Relaxed structures from a DFT study of Ta on Si's site at the threading edge (a-type) dislocation in SiC (P63mc)

They can include metastable forms and reference structures, such as a clean host or a free molecule. Learned potentials proposed many of the starting structures, and made any amorphous part.

The defect in the dipole's cell (C240Si239Ta, net moment 1 μB), relaxed in r2SCAN:
480
Lattice="13.9724 -16.1839 0.0157 16.7774 16.1839 -0.0009 0 0 10.0766" pbc="T T T"
Si 3.003 -3.272 0.005
Si 8.9 -3.328 0.009
Si 11.85 -3.198 0.008
Si 24.557 -3.043 0.014
Si 9.947 -0.522 0.007
Si 12.964 -0.447 0.008
Si 16.025 -0.395 0.014
Si 26.49 -0.4 0.021
Si 4.05 2.107 0.011
Si 7.654 2.099 0.024
Si 10.857 2.242 0.004
Si 9.014 4.913 0.002
Si 16.804 13.045 0.001
Si 13.735 13.081 -0.001
Si 4.801 -0.775 0.077
Si 7.107 -0.8 0.111
Si 19.176 -0.27 0.082
Si 23.325 -0.276 0.054
C 5.953 -3.474 1.849
C 19.738 2.585 1.831
C 22.651 2.564 1.836
C 14.847 -13.967 1.9
C 13.5 -11.274 1.897
C 16.631 -11.316 1.907
C 10.438 -11.24 1.888
C 9.007 -8.58 1.881
C 12.041 -8.6 1.892
C 15.117 -8.592 1.9
C 18.231 -8.574 1.906
C 21.332 -8.542 1.909
C 7.483 -6.006 1.875
C 10.504 -5.955 1.887
C 13.528 -5.904 1.895
C 16.611 -5.853 1.899
C 19.742 -5.749 1.91
C 22.882 -5.738 1.908
C 8.902 -3.358 1.885
C 3.015 -3.267 1.887
C 11.849 -3.221 1.896
C 14.88 -3.17 1.899
C 18.001 -3.074 1.903
C 24.584 -3.06 1.909
C 21.293 -2.956 1.885
C 7.286 -0.754 1.939
C 4.669 -0.686 1.926
C 1.829 -0.495 1.876
C 10.031 -0.542 1.887
C 12.975 -0.458 1.893
C 15.993 -0.404 1.901
C 26.517 -0.408 1.908
C 29.582 -0.444 1.9
C 23.407 -0.252 1.943
C 4.111 2.094 1.897
C 7.516 2.06 1.905
C 10.788 2.216 1.895
C 13.895 2.294 1.888
C 25.513 2.331 1.88
C 28.52 2.254 1.892
C 16.882 2.374 1.871
C 5.824 4.813 1.894
C 8.983 4.888 1.902
C 12.109 4.975 1.893
C 15.168 5.029 1.884
C 18.16 5.109 1.872
C 21.186 5.143 1.873
C 24.215 5.059 1.873
C 10.467 7.679 1.894
C 13.563 7.699 1.888
C 16.61 7.718 1.881
C 19.649 7.694 1.876
C 22.725 7.654 1.875
C 21.196 10.217 1.873
C 18.172 10.33 1.882
C 12.046 10.396 1.889
C 15.132 10.379 1.885
C 16.809 13.031 1.887
C 13.75 13.065 1.889
C 19.071 -0.222 1.971
Si 13.211 -14.86 2.527
Si 11.924 -12.158 2.524
Si 15.02 -12.186 2.523
Si 10.504 -9.484 2.523
Si 13.566 -9.494 2.525
Si 16.67 -9.499 2.526
Si 19.79 -9.512 2.525
Si 9.002 -6.851 2.522
Si 5.945 -6.816 2.52
Si 12.028 -6.835 2.524
Si 15.09 -6.791 2.525
Si 18.205 -6.726 2.526
Si 21.319 -6.678 2.529
Si 4.444 -4.25 2.514
Si 7.451 -4.292 2.515
Si 10.418 -4.206 2.522
Si 13.405 -4.12 2.525
Si 16.497 -4.045 2.524
Si 26.116 -3.993 2.534
Si 19.696 -3.877 2.527
Si 22.918 -3.887 2.538
Si 5.97 -1.776 2.511
Si 8.722 -1.613 2.522
Si 3.183 -1.507 2.533
Si 11.57 -1.436 2.521
Si 14.562 -1.381 2.518
Si 17.668 -1.279 2.516
Si 24.86 -1.275 2.542
Si 27.987 -1.343 2.532
Si 5.726 0.964 2.469
Si 9.295 1.182 2.506
Si 2.372 1.252 2.505
Si 12.45 1.319 2.515
Si 15.491 1.38 2.513
Si 26.928 1.364 2.526
Si 18.443 1.506 2.491
Si 23.949 1.487 2.513
Si 21.188 1.73 2.509
Si 4.213 3.91 2.501
Si 7.426 3.895 2.501
Si 10.6 4.02 2.512
Si 13.691 4.087 2.515
Si 16.714 4.148 2.51
Si 25.659 4.091 2.519
Si 19.687 4.28 2.511
Si 22.68 4.257 2.515
Si 8.93 6.725 2.516
Si 12.035 6.781 2.517
Si 15.103 6.807 2.517
Si 18.128 6.841 2.516
Si 24.243 6.781 2.518
Si 21.181 6.851 2.518
Si 19.661 9.416 2.519
Si 10.469 9.507 2.516
Si 13.58 9.489 2.517
Si 16.635 9.472 2.518
Si 18.26 12.079 2.52
Si 15.246 12.15 2.519
Si 17.054 14.805 2.516
Ta 21.367 -0.886 2.642
C 5.952 -1.864 4.328
C 21.161 1.732 4.313
C 13.26 -14.866 4.427
C 11.944 -12.168 4.42
C 15.037 -12.188 4.424
C 10.508 -9.497 4.414
C 13.573 -9.501 4.421
C 16.675 -9.499 4.428
C 19.792 -9.524 4.435
C 9.002 -6.866 4.405
C 5.942 -6.827 4.4
C 12.026 -6.848 4.416
C 15.086 -6.797 4.425
C 18.209 -6.725 4.433
C 21.321 -6.688 4.437
C 4.438 -4.279 4.387
C 7.452 -4.323 4.391
C 10.413 -4.234 4.405
C 13.385 -4.136 4.419
C 16.482 -4.053 4.43
C 26.148 -4.009 4.436
C 19.716 -3.845 4.442
C 8.747 -1.691 4.402
C 3.227 -1.529 4.407
C 11.525 -1.465 4.416
C 14.5 -1.406 4.416
C 28.046 -1.357 4.427
C 17.575 -1.318 4.407
C 24.947 -1.304 4.43
C 5.664 1.051 4.415
C 9.266 1.18 4.423
C 2.409 1.257 4.417
C 12.392 1.307 4.421
C 15.422 1.369 4.417
C 23.992 1.438 4.407
C 26.978 1.35 4.42
C 18.337 1.543 4.399
C 4.216 3.92 4.411
C 7.416 3.868 4.415
C 10.584 4.008 4.416
C 13.667 4.072 4.416
C 16.686 4.143 4.409
C 25.67 4.069 4.414
C 22.681 4.23 4.394
C 19.669 4.267 4.392
C 8.923 6.709 4.419
C 12.031 6.767 4.417
C 15.096 6.797 4.412
C 18.122 6.832 4.401
C 21.178 6.84 4.396
C 24.24 6.769 4.403
C 19.659 9.403 4.397
C 10.478 9.487 4.421
C 13.589 9.478 4.415
C 16.641 9.464 4.406
C 15.273 12.139 4.411
C 18.279 12.068 4.4
C 17.108 14.789 4.412
C 22.96 -3.935 4.451
C 21.838 -1.199 4.496
Si 14.877 -13.973 5.048
Si 10.445 -11.257 5.044
Si 13.511 -11.283 5.044
Si 16.636 -11.32 5.04
Si 9.003 -8.596 5.042
Si 12.041 -8.613 5.043
Si 15.116 -8.599 5.044
Si 18.233 -8.58 5.045
Si 21.331 -8.553 5.047
Si 7.478 -6.027 5.041
Si 10.496 -5.976 5.043
Si 13.516 -5.918 5.044
Si 16.604 -5.861 5.046
Si 22.9 -5.764 5.049
Si 19.752 -5.747 5.046
Si 5.949 -3.52 5.046
Si 8.891 -3.416 5.048
Si 3.041 -3.283 5.034
Si 11.819 -3.241 5.043
Si 14.847 -3.184 5.044
Si 4.784 -0.704 5.002
Si 12.897 -0.471 5.049
Si 26.587 -0.417 5.048
Si 23.499 -0.307 5.038
Si 7.503 2.017 5.039
Si 4.109 2.108 5.022
Si 10.756 2.209 5.04
Si 28.552 2.242 5.048
Si 13.846 2.283 5.044
Si 25.53 2.299 5.049
Si 19.743 2.534 5.03
Si 22.624 2.48 5.024
Si 5.821 4.802 5.031
Si 8.972 4.865 5.028
Si 12.095 4.963 5.035
Si 15.15 5.023 5.038
Si 24.21 5.034 5.04
Si 18.155 5.097 5.037
Si 21.183 5.115 5.026
Si 22.72 7.639 5.037
Si 10.469 7.662 5.034
Si 13.564 7.691 5.036
Si 16.612 7.71 5.036
Si 19.649 7.682 5.035
Si 21.194 10.201 5.038
Si 18.183 10.322 5.035
Si 12.062 10.384 5.037
Si 15.147 10.371 5.037
Si 16.843 13.022 5.036
Si 13.79 13.059 5.036
Si 17.986 -3.083 5.052
Si 24.632 -3.074 5.055
Si 21.405 -2.957 5.075
Si 7.259 -1.013 5.096
Si 9.959 -0.559 5.064
Si 1.908 -0.504 5.057
Si 29.648 -0.452 5.054
Si 15.875 -0.393 5.053
Si 18.714 -0.105 5.088
Si 16.815 2.39 5.053
C 14.865 -13.968 6.942
C 13.505 -11.271 6.934
C 16.628 -11.311 6.936
C 10.443 -11.243 6.929
C 9.008 -8.572 6.921
C 12.041 -8.594 6.93
C 15.116 -8.589 6.937
C 18.233 -8.582 6.944
C 21.334 -8.551 6.946
C 7.484 -5.995 6.915
C 10.494 -5.942 6.924
C 13.52 -5.898 6.934
C 16.611 -5.854 6.942
C 19.746 -5.751 6.945
C 22.878 -5.739 6.95
C 5.95 -3.497 6.907
C 3.035 -3.279 6.904
C 8.868 -3.346 6.914
C 11.814 -3.217 6.927
C 14.859 -3.168 6.934
C 17.998 -3.078 6.945
C 5.128 -0.784 6.876
C 6.768 -0.806 6.89
C 2.031 -0.509 6.939
C 9.806 -0.547 6.942
C 12.872 -0.466 6.935
C 29.673 -0.45 6.942
C 15.913 -0.413 6.935
C 26.595 -0.416 6.939
C 18.948 -0.317 6.891
C 23.552 -0.328 6.92
C 4.108 2.112 6.926
C 7.589 2.09 6.937
C 10.801 2.229 6.936
C 28.543 2.249 6.937
C 13.882 2.292 6.935
C 25.525 2.307 6.933
C 16.873 2.358 6.935
C 19.749 2.573 6.894
C 22.638 2.554 6.888
C 5.832 4.794 6.932
C 8.998 4.9 6.924
C 12.114 4.984 6.928
C 15.169 5.03 6.926
C 18.162 5.116 6.913
C 24.213 5.065 6.916
C 21.184 5.176 6.894
C 10.47 7.682 6.93
C 13.567 7.705 6.927
C 16.613 7.725 6.919
C 19.647 7.711 6.911
C 22.724 7.674 6.913
C 21.194 10.225 6.911
C 18.178 10.338 6.915
C 12.049 10.399 6.931
C 15.142 10.386 6.924
C 16.841 13.033 6.92
C 13.771 13.068 6.926
C 24.589 -3.061 6.952
C 21.3 -2.886 6.971
Si 4.574 -2.493 7.546
Si 20.123 0.892 7.549
Si 22.339 0.859 7.547
Si 21.202 3.482 7.543
Si 16.521 -13.113 7.569
Si 13.357 -13.048 7.568
Si 11.992 -10.366 7.564
Si 15.083 -10.392 7.565
Si 18.229 -10.436 7.567
Si 8.969 -10.307 7.563
Si 7.49 -7.709 7.561
Si 10.523 -7.698 7.563
Si 13.567 -7.69 7.564
Si 16.66 -7.676 7.565
Si 19.774 -7.619 7.566
Si 22.876 -7.589 7.571
Si 5.954 -5.181 7.562
Si 8.961 -5.092 7.566
Si 11.967 -5.002 7.563
Si 15.022 -4.968 7.564
Si 18.131 -4.896 7.565
Si 24.482 -4.862 7.571
Si 21.306 -4.788 7.571
Si 7.338 -2.543 7.569
Si 10.244 -2.328 7.564
Si 13.255 -2.257 7.563
Si 16.328 -2.206 7.565
Si 26.247 -2.188 7.571
Si 19.51 -2.083 7.559
Si 23.067 -2.074 7.579
Si 3.752 0.34 7.567
Si 8.087 0.337 7.587
Si 0.556 0.445 7.561
Si 11.234 0.453 7.57
Si 14.294 0.513 7.572
Si 25.158 0.544 7.575
Si 28.204 0.481 7.572
Si 17.297 0.597 7.585
Si 5.841 2.925 7.57
Si 9.129 3.092 7.559
Si 12.284 3.193 7.562
Si 27.077 3.178 7.567
Si 15.326 3.256 7.568
Si 24.138 3.334 7.554
Si 18.261 3.387 7.556
Si 7.39 5.772 7.554
Si 10.524 5.862 7.555
Si 13.618 5.918 7.558
Si 16.646 5.974 7.558
Si 19.663 5.995 7.555
Si 22.718 5.96 7.557
Si 21.188 8.513 7.557
Si 12.02 8.599 7.556
Si 15.097 8.615 7.556
Si 18.142 8.595 7.555
Si 19.724 11.16 7.555
Si 13.629 11.289 7.556
Si 16.699 11.265 7.555
Si 18.418 13.902 7.555
Si 15.373 13.961 7.555
C 8.961 -10.298 9.443
C 7.494 -7.692 9.441
C 5.959 -5.149 9.434
C 8.979 -5.073 9.449
C 4.518 -2.478 9.428
C 7.396 -2.501 9.436
C 3.562 0.368 9.435
C 8.286 0.376 9.443
C 20.413 0.885 9.437
C 22.041 0.872 9.435
C 15.373 3.27 9.45
C 24.11 3.342 9.42
C 18.298 3.39 9.419
C 21.204 3.532 9.407
C 16.658 5.98 9.442
C 19.665 6.014 9.433
C 22.723 5.98 9.434
C 21.193 8.526 9.438
C 15.095 8.622 9.449
C 18.137 8.603 9.443
C 19.71 11.167 9.444
C 16.682 11.275 9.449
C 18.367 13.914 9.446
C 15.324 13.969 9.45
C 14.429 -15.725 9.46
C 16.493 -13.103 9.472
C 13.321 -13.037 9.462
C 11.981 -10.356 9.456
C 15.074 -10.383 9.466
C 18.23 -10.436 9.473
C 10.527 -7.688 9.451
C 13.571 -7.678 9.46
C 16.665 -7.668 9.467
C 19.773 -7.609 9.473
C 22.876 -7.584 9.475
C 11.984 -4.984 9.457
C 15.04 -4.953 9.462
C 18.144 -4.881 9.467
C 24.467 -4.853 9.472
C 21.304 -4.789 9.468
C 10.296 -2.303 9.454
C 13.308 -2.238 9.459
C 16.38 -2.188 9.465
C 26.196 -2.181 9.471
C 19.562 -2.066 9.477
C 23.004 -2.076 9.487
C 11.347 0.475 9.452
C 14.397 0.528 9.46
C 28.119 0.492 9.464
C 17.461 0.596 9.468
C 25.025 0.558 9.471
C 5.846 2.884 9.467
C 9.164 3.108 9.466
C 12.328 3.209 9.459
C 27.042 3.192 9.451
C 7.392 5.774 9.461
C 10.536 5.873 9.46
C 13.633 5.929 9.452
C 12.018 8.608 9.455
C 13.61 11.297 9.452
Si 14.814 -13.963 10.087
Si 13.485 -11.264 10.084
Si 16.612 -11.306 10.087
Si 10.424 -11.231 10.081
Si 9.002 -8.564 10.08
Si 12.037 -8.586 10.082
Si 15.112 -8.582 10.083
Si 18.232 -8.578 10.084
Si 21.334 -8.544 10.087
Si 7.484 -5.973 10.08
Si 10.503 -5.934 10.082
Si 13.531 -5.886 10.082
Si 16.62 -5.843 10.081
Si 19.747 -5.753 10.085
Si 22.876 -5.735 10.086
Si 5.95 -3.434 10.064
Si 14.894 -3.15 10.083
Si 18.029 -3.059 10.081
Si 21.293 -2.925 10.077
Si 1.899 -0.498 10.069
Si 29.587 -0.44 10.09
Si 13.943 2.307 10.079
Si 25.469 2.327 10.08
Si 28.491 2.258 10.085
Si 16.944 2.376 10.073
Si 19.821 2.571 10.056
Si 22.585 2.556 10.061
Si 5.832 4.793 10.071
Si 12.135 4.997 10.077
Si 15.192 5.044 10.075
Si 18.188 5.12 10.072
Si 24.197 5.066 10.075
Si 21.19 5.195 10.08
Si 10.476 7.691 10.074
Si 13.571 7.715 10.074
Si 16.618 7.73 10.075
Si 19.651 7.724 10.077
Si 22.729 7.685 10.077
Si 21.198 10.245 10.077
Si 18.168 10.343 10.077
Si 12.039 10.411 10.073
Si 15.13 10.395 10.075

The defect in the dipole's cell (C240Si239Ta, net moment 1 μB), relaxed in r2SCAN:
480
Lattice="13.9724 -16.1839 0.0157 16.7774 16.1839 -0.0009 0 0 10.0766" pbc="T T T"
Si 19.754 -5.737 0.013
Si 3.01 -3.271 0.006
Si 8.907 -3.333 0.009
Si 11.856 -3.201 0.008
Si 9.954 -0.525 0.006
Si 26.496 -0.409 0.016
Si 23.343 -0.298 0.039
Si 4.048 2.11 0.01
Si 7.653 2.098 0.023
Si 21.186 5.19 0.008
Si 16.811 13.044 0.001
Si 4.81 -0.772 0.076
Si 7.117 -0.803 0.111
Si 19.158 -0.257 0.067
C 5.96 -3.474 1.85
C 19.745 2.56 1.844
C 14.841 -13.966 1.9
C 10.423 -11.256 1.891
C 13.493 -11.277 1.899
C 16.628 -11.31 1.908
C 8.994 -8.601 1.885
C 12.036 -8.609 1.894
C 15.116 -8.589 1.901
C 18.235 -8.56 1.907
C 21.333 -8.532 1.91
C 7.484 -6.013 1.876
C 10.504 -5.968 1.888
C 13.531 -5.907 1.896
C 16.619 -5.843 1.901
C 19.762 -5.714 1.913
C 22.89 -5.731 1.908
C 8.911 -3.369 1.884
C 3.024 -3.265 1.888
C 11.855 -3.228 1.896
C 14.888 -3.168 1.897
C 18.016 -3.056 1.901
C 24.615 -3.076 1.905
C 21.369 -2.862 1.907
C 7.302 -0.764 1.935
C 4.679 -0.681 1.927
C 1.836 -0.494 1.876
C 10.038 -0.547 1.886
C 12.973 -0.459 1.888
C 15.969 -0.392 1.887
C 26.532 -0.418 1.905
C 29.589 -0.447 1.9
C 23.463 -0.319 1.923
C 18.889 -0.132 1.901
C 4.104 2.1 1.897
C 7.507 2.058 1.904
C 10.78 2.213 1.892
C 28.51 2.247 1.894
C 13.883 2.297 1.879
C 25.49 2.302 1.885
C 16.844 2.403 1.858
C 22.583 2.47 1.876
C 5.82 4.819 1.894
C 8.979 4.89 1.901
C 12.104 4.977 1.89
C 15.158 5.038 1.879
C 24.185 5.017 1.881
C 18.158 5.103 1.871
C 21.183 5.129 1.877
C 22.723 7.644 1.878
C 10.467 7.682 1.893
C 13.563 7.7 1.886
C 16.612 7.717 1.881
C 19.652 7.689 1.878
C 21.201 10.214 1.875
C 18.178 10.329 1.883
C 12.055 10.389 1.888
C 15.138 10.377 1.885
C 16.818 13.03 1.887
C 13.763 13.061 1.888
Si 13.206 -14.862 2.528
Si 11.915 -12.164 2.527
Si 15.016 -12.184 2.525
Si 10.497 -9.496 2.525
Si 13.564 -9.496 2.527
Si 16.671 -9.491 2.527
Si 19.79 -9.504 2.526
Si 9 -6.865 2.524
Si 5.948 -6.823 2.522
Si 12.03 -6.841 2.525
Si 15.095 -6.785 2.526
Si 18.215 -6.706 2.529
Si 21.325 -6.666 2.531
Si 4.451 -4.251 2.515
Si 7.457 -4.297 2.515
Si 10.425 -4.216 2.522
Si 13.415 -4.12 2.524
Si 16.511 -4.033 2.526
Si 26.136 -4.006 2.533
Si 22.954 -3.887 2.536
Si 19.719 -3.826 2.537
Si 5.981 -1.773 2.511
Si 8.733 -1.624 2.52
Si 3.193 -1.504 2.534
Si 11.576 -1.441 2.52
Si 14.56 -1.378 2.519
Si 17.631 -1.272 2.526
Si 24.907 -1.306 2.54
Si 28.001 -1.348 2.532
Si 5.708 0.979 2.472
Si 9.29 1.175 2.505
Si 2.368 1.256 2.506
Si 12.444 1.317 2.511
Si 15.474 1.385 2.51
Si 23.933 1.446 2.531
Si 26.92 1.353 2.53
Si 18.385 1.563 2.493
Si 4.209 3.917 2.501
Si 7.422 3.897 2.5
Si 10.595 4.019 2.509
Si 13.684 4.088 2.511
Si 25.643 4.068 2.524
Si 16.698 4.162 2.509
Si 22.647 4.203 2.528
Si 19.685 4.274 2.513
Si 8.929 6.728 2.515
Si 12.034 6.781 2.515
Si 15.101 6.81 2.515
Si 18.129 6.839 2.517
Si 21.182 6.842 2.522
Si 24.228 6.753 2.522
Si 19.666 9.413 2.52
Si 10.475 9.508 2.517
Si 13.586 9.485 2.517
Si 16.64 9.471 2.519
Si 15.257 12.147 2.519
Si 18.269 12.079 2.521
Si 17.062 14.804 2.517
Si 21.742 -1.02 2.602
Si 21.115 1.603 2.578
C 5.962 -1.861 4.328
C 13.249 -14.866 4.428
C 11.935 -12.173 4.422
C 15.032 -12.187 4.425
C 10.503 -9.507 4.417
C 13.573 -9.501 4.423
C 16.676 -9.494 4.429
C 19.793 -9.518 4.435
C 9.002 -6.878 4.407
C 12.03 -6.852 4.417
C 5.946 -6.829 4.402
C 15.095 -6.789 4.426
C 18.217 -6.715 4.436
C 21.327 -6.681 4.438
C 4.445 -4.278 4.388
C 7.459 -4.327 4.392
C 10.422 -4.242 4.406
C 13.398 -4.132 4.419
C 16.501 -4.032 4.432
C 26.154 -4.01 4.435
C 22.966 -3.92 4.447
C 19.727 -3.839 4.446
C 8.764 -1.7 4.401
C 3.235 -1.524 4.409
C 11.544 -1.467 4.415
C 14.541 -1.392 4.415
C 28.037 -1.357 4.427
C 17.667 -1.26 4.396
C 24.913 -1.307 4.43
C 5.652 1.059 4.416
C 9.266 1.174 4.422
C 2.403 1.26 4.417
C 12.395 1.306 4.416
C 26.955 1.343 4.423
C 15.428 1.368 4.407
C 23.944 1.418 4.416
C 18.349 1.583 4.387
C 21.048 1.602 4.405
C 4.212 3.926 4.412
C 7.413 3.869 4.415
C 10.581 4.006 4.414
C 13.665 4.072 4.411
C 16.68 4.149 4.406
C 25.652 4.052 4.418
C 22.645 4.185 4.406
C 19.661 4.319 4.39
C 8.923 6.712 4.419
C 24.229 6.745 4.408
C 12.03 6.769 4.415
C 15.095 6.802 4.41
C 18.117 6.846 4.401
C 21.181 6.845 4.399
C 19.663 9.406 4.398
C 10.479 9.492 4.422
C 13.592 9.479 4.415
C 16.644 9.47 4.406
C 15.279 12.141 4.411
C 18.286 12.071 4.401
C 17.108 14.791 4.413
C 21.631 -1.133 4.472
Ta 19.489 -0.19 4.862
Si 14.87 -13.972 5.048
Si 10.432 -11.268 5.046
Si 13.506 -11.284 5.045
Si 16.633 -11.315 5.041
Si 8.995 -8.612 5.044
Si 12.038 -8.618 5.045
Si 15.118 -8.594 5.045
Si 18.235 -8.573 5.046
Si 21.333 -8.548 5.048
Si 7.482 -6.03 5.042
Si 10.498 -5.985 5.044
Si 13.522 -5.915 5.044
Si 16.615 -5.846 5.048
Si 19.76 -5.737 5.047
Si 5.956 -3.52 5.046
Si 8.902 -3.423 5.048
Si 3.048 -3.28 5.035
Si 11.829 -3.243 5.042
Si 14.861 -3.169 5.042
Si 4.795 -0.698 5.002
Si 12.927 -0.473 5.043
Si 15.975 -0.397 5.027
Si 26.568 -0.423 5.049
Si 23.423 -0.326 5.033
Si 7.5 2.016 5.039
Si 4.104 2.113 5.023
Si 10.758 2.206 5.036
Si 28.538 2.237 5.049
Si 13.855 2.278 5.036
Si 16.827 2.378 5.037
Si 22.546 2.427 5.035
Si 19.707 2.609 5.023
Si 5.82 4.805 5.031
Si 8.971 4.865 5.027
Si 12.094 4.962 5.032
Si 15.148 5.025 5.034
Si 24.184 5.004 5.043
Si 18.139 5.114 5.036
Si 21.178 5.126 5.034
Si 22.72 7.638 5.041
Si 10.469 7.664 5.033
Si 13.563 7.691 5.035
Si 16.609 7.717 5.036
Si 19.649 7.685 5.037
Si 21.199 10.201 5.039
Si 18.187 10.324 5.036
Si 12.066 10.384 5.037
Si 15.15 10.374 5.037
Si 16.849 13.023 5.037
Si 13.794 13.058 5.036
Si 22.903 -5.755 5.051
Si 24.636 -3.076 5.056
Si 18.01 -3.044 5.051
Si 21.401 -2.939 5.059
Si 7.277 -1.025 5.098
Si 9.974 -0.564 5.062
Si 1.911 -0.502 5.057
Si 29.644 -0.453 5.055
Si 25.498 2.283 5.052
C 14.86 -13.968 6.942
C 10.433 -11.252 6.932
C 13.499 -11.273 6.935
C 16.626 -11.308 6.937
C 9.003 -8.583 6.924
C 12.038 -8.6 6.932
C 15.116 -8.587 6.938
C 18.235 -8.576 6.945
C 21.334 -8.547 6.947
C 7.487 -5.999 6.917
C 10.496 -5.949 6.926
C 13.524 -5.899 6.934
C 16.617 -5.847 6.943
C 19.754 -5.742 6.949
C 5.956 -3.498 6.907
C 8.875 -3.351 6.914
C 3.042 -3.278 6.905
C 11.822 -3.22 6.926
C 14.87 -3.166 6.933
C 18.015 -3.068 6.949
C 5.135 -0.782 6.876
C 6.777 -0.808 6.888
C 2.033 -0.508 6.939
C 9.816 -0.55 6.939
C 12.887 -0.468 6.929
C 29.672 -0.452 6.942
C 15.94 -0.419 6.914
C 26.587 -0.423 6.939
C 18.985 -0.329 6.864
C 23.527 -0.342 6.915
C 4.105 2.115 6.926
C 7.588 2.09 6.936
C 10.802 2.228 6.932
C 28.533 2.244 6.938
C 13.884 2.29 6.926
C 25.507 2.296 6.936
C 16.876 2.359 6.922
C 22.619 2.542 6.899
C 19.74 2.596 6.9
C 5.83 4.798 6.932
C 8.997 4.901 6.923
C 12.112 4.984 6.924
C 15.167 5.032 6.922
C 18.156 5.124 6.914
C 24.201 5.051 6.922
C 21.181 5.178 6.902
C 10.471 7.683 6.929
C 13.568 7.705 6.926
C 16.613 7.73 6.919
C 19.647 7.713 6.912
C 22.724 7.672 6.916
C 21.198 10.225 6.912
C 18.182 10.34 6.915
C 12.054 10.398 6.931
C 15.145 10.387 6.924
C 16.846 13.034 6.92
C 13.777 13.066 6.926
C 22.882 -5.736 6.953
C 24.597 -3.066 6.952
C 21.318 -2.89 6.967
Si 4.582 -2.491 7.546
Si 17.327 0.591 7.536
Si 13.35 -13.051 7.568
Si 16.518 -13.111 7.57
Si 11.985 -10.372 7.566
Si 15.079 -10.39 7.566
Si 18.227 -10.431 7.567
Si 8.958 -10.318 7.566
Si 7.489 -7.713 7.564
Si 10.52 -7.706 7.565
Si 13.566 -7.691 7.565
Si 16.662 -7.67 7.566
Si 19.777 -7.611 7.568
Si 22.878 -7.587 7.571
Si 5.958 -5.182 7.563
Si 8.965 -5.097 7.567
Si 11.97 -5.006 7.563
Si 15.026 -4.964 7.563
Si 18.137 -4.886 7.566
Si 24.489 -4.865 7.571
Si 21.315 -4.779 7.577
Si 7.346 -2.547 7.569
Si 10.252 -2.331 7.564
Si 13.265 -2.258 7.56
Si 16.341 -2.199 7.559
Si 26.252 -2.194 7.57
Si 19.538 -2.09 7.573
Si 23.072 -2.086 7.576
Si 3.757 0.341 7.566
Si 8.095 0.337 7.585
Si 0.556 0.445 7.56
Si 11.245 0.451 7.566
Si 14.315 0.51 7.556
Si 25.144 0.531 7.568
Si 28.2 0.476 7.571
Si 20.118 0.912 7.556
Si 22.329 0.853 7.567
Si 5.84 2.927 7.569
Si 9.13 3.092 7.557
Si 12.286 3.191 7.556
Si 27.064 3.168 7.568
Si 15.327 3.254 7.556
Si 24.118 3.321 7.562
Si 18.251 3.394 7.559
Si 21.193 3.486 7.556
Si 7.39 5.775 7.553
Si 10.523 5.862 7.553
Si 13.617 5.917 7.554
Si 16.641 5.978 7.557
Si 19.658 5.998 7.558
Si 22.714 5.958 7.563
Si 21.189 8.513 7.559
Si 12.022 8.598 7.555
Si 15.097 8.616 7.556
Si 18.142 8.596 7.556
Si 19.729 11.161 7.556
Si 13.634 11.287 7.556
Si 16.704 11.265 7.555
Si 18.423 13.903 7.555
Si 15.378 13.959 7.555
C 8.948 -10.312 9.448
C 7.492 -7.698 9.443
C 5.963 -5.151 9.435
C 8.981 -5.079 9.45
C 4.524 -2.477 9.429
C 7.403 -2.505 9.435
C 3.567 0.369 9.435
C 8.291 0.376 9.442
C 11.352 0.474 9.448
C 14.401 0.528 9.447
C 17.461 0.603 9.432
C 20.413 0.884 9.443
C 15.368 3.273 9.438
C 24.089 3.32 9.437
C 18.296 3.393 9.424
C 21.203 3.525 9.42
C 13.63 5.93 9.449
C 16.655 5.982 9.441
C 19.663 6.012 9.437
C 22.718 5.974 9.438
C 21.194 8.524 9.44
C 15.096 8.622 9.448
C 18.139 8.603 9.444
C 19.715 11.167 9.445
C 16.687 11.274 9.449
C 18.374 13.914 9.447
C 15.332 13.967 9.45
C 14.432 -15.726 9.46
C 16.489 -13.101 9.473
C 13.314 -13.041 9.463
C 11.972 -10.363 9.458
C 15.069 -10.383 9.467
C 18.227 -10.43 9.474
C 10.521 -7.697 9.453
C 13.567 -7.681 9.462
C 16.665 -7.663 9.468
C 19.776 -7.598 9.476
C 22.877 -7.578 9.475
C 11.985 -4.989 9.458
C 15.043 -4.952 9.462
C 18.149 -4.874 9.469
C 24.475 -4.857 9.471
C 21.313 -4.768 9.483
C 10.302 -2.307 9.453
C 13.313 -2.241 9.457
C 16.389 -2.185 9.462
C 26.207 -2.188 9.47
C 19.579 -2.058 9.492
C 23.024 -2.084 9.479
C 25.023 0.544 9.467
C 28.12 0.486 9.464
C 22.039 0.849 9.451
C 5.844 2.887 9.467
C 9.162 3.11 9.464
C 12.325 3.209 9.453
C 27.029 3.181 9.454
C 7.39 5.779 9.461
C 10.533 5.875 9.458
C 12.02 8.607 9.453
C 13.616 11.295 9.452
Si 14.811 -13.963 10.087
Si 13.479 -11.266 10.085
Si 16.61 -11.302 10.088
Si 10.414 -11.242 10.084
Si 8.995 -8.576 10.083
Si 12.033 -8.592 10.083
Si 15.111 -8.58 10.084
Si 18.233 -8.57 10.085
Si 21.334 -8.538 10.088
Si 7.486 -5.978 10.082
Si 10.504 -5.941 10.082
Si 13.533 -5.887 10.082
Si 16.624 -5.836 10.082
Si 22.882 -5.73 10.087
Si 5.956 -3.435 10.065
Si 14.901 -3.147 10.081
Si 18.037 -3.051 10.082
Si 24.574 -3.052 10.087
Si 21.32 -2.896 10.087
Si 1.904 -0.497 10.069
Si 12.971 -0.448 10.079
Si 16.03 -0.388 10.076
Si 29.592 -0.442 10.089
Si 10.856 2.241 10.078
Si 13.94 2.306 10.07
Si 25.457 2.311 10.082
Si 28.484 2.252 10.086
Si 16.936 2.376 10.058
Si 22.563 2.528 10.085
Si 19.816 2.569 10.065
Si 5.83 4.797 10.071
Si 9.012 4.915 10.077
Si 12.133 4.997 10.073
Si 15.188 5.045 10.07
Si 24.182 5.048 10.081
Si 18.183 5.12 10.073
Si 10.476 7.693 10.073
Si 13.572 7.714 10.073
Si 16.619 7.73 10.075
Si 19.652 7.723 10.079
Si 22.727 7.68 10.08
Si 21.202 10.244 10.078
Si 18.173 10.343 10.077
Si 12.046 10.406 10.072
Si 15.135 10.393 10.075
Si 13.745 13.076 10.075
